Computed values

Task: estimate the r²SCAN result for K on Hf's site in Hf in P63/mmc.
Answer: local magnetic moment on K 0 μ_B, Ω$_{rel}$ 8.8 Å3 and closest K-Hf contact 3.21 Å